Calculated properties

Within DFT-HSE06, Ca₂SbAt (R3̄m) is found to have a computed band gap of 1.76 eV.
MnPt₂Te₆ (C2/m) was studied in r2SCAN+rVV10, where its mean Bader charge (Mn) equals 0.87 e, its mean Bader charge (Pt) equals -0.42 e and its mean Bader charge (Te) equals -0.01 e.
C₂H₈CdN₄O₈Re₂S₂ (P2₁/c) was studied in r2SCAN+rVV10, where its mean Bader basin volume (S) equals 29.2 Å³.
SrMg₈Rh₄ (I4/mmm) was studied in DFT-r2SCAN, where its colour CIELAB (L*) equals 79, its colour CIELAB (a*) equals -1, its colour CIELAB (b*) equals 7 and its colour CIELAB (C*) equals 7.
DyNi12B6 (R-3m) was studied in DFT-r2SCAN, where its resistivity times mean free path along worst axis equals 14.8 ×10⁻¹⁶ Ω m².
La8MgAl2 (Immm) was studied in DFT-r2SCAN, where its reflectance (450 nm) equals 65 %, its reflectance (550 nm) equals 68 %, its reflectance (633 nm) equals 68 % and its reflectance (650 nm) equals 67 %.
Within r2SCAN+rVV10, Sr₂Pd₂Bi₃ (Cmcm) is found to have a mean Bader charge (Sr) of 1.36 e, a mean Bader charge (Pd) of -0.56 e and a mean Bader charge (Bi) of -0.54 e.
Within DFT-r2SCAN, HfV₃Ga₂N₂ (P3m1) is found to have a log moment slope with log volume of 8.71 and a hydrostatic bulk modulus of 157 GPa.